Q: What does a mean-field microkinetic model on rev-vdW-DF2 (worse than guessing on published processes) give for plasma-free ALD of W metal on W(110) by successive pulses of WCl5, HI and H2 (doses: 10 Pa for 2 s then 100 Pa for 10 s then 100 Pa for 10 s, with 5 s purges) (remark: this model missed its lab check; depends on steps whose barriers are unknown; the precursor may go on decomposing, so the real window may end far lower; the film may be impure; by-products leave only because the model's crowding weakens their binding; the window has gaps)?
A: The lower limit of the ALD temperature window (scanned from 50 to 400 °C) is 100 °C and the top of the ALD temperature window over a 50 to 400 °C sweep is 400 °C.